With MACE-MPA-0 (machine-learned potential), we obtain for orthorhombic perovskite BaZrS3 (001) (3.5 Å film) an E_surf of 0.72 J m-2.
With DFT-PBEsol, we obtain for FeCoNi (100) (#107) (3.7 Å film) an E_surf of 2.74 J m-2.